| Crystal | Case | Method | Remark | Quadrupole coupling C_Q of ¹⁷O [MHz] |
|---|---|---|---|---|
| amorphous InGaZnO4 of low density (5.24 g/cm³) | O atom (bonded to 2 Ga and 1 Zn; 3.70 Å from the defect) at an O vacancy holding one H (charge -1; as H on metal; the missing O was bonded to 2 In and 2 Zn; nearest metals In at 1.7 Å, Zn at 1.8 Å, In at 2.1 Å, Zn at 2.3 Å and Ga at 3.4 Å) | LAK on r²SCAN geometries | such values missed their lab check; a learned potential made the glass; it may ionize in a larger cell; metals trap two of the electrons, and in HSE06 such forms are almost never as stable as charge +1 | 4.09 |